Ba₂CN₂I₂(010) surface (No. 12), slab thickness = 9.5 Å; DFT-r2SCAN; electron affinity: 1.41 eV
ordered Cs₀.₅K₀.₅O (No. 15), K-site Ba (Ba_K), substitution level 1/8; DFT (LDA) (remark: doubtful); net spin moment of the cell: 0.000 μB; largest spin moment on one atom: 0.000 μB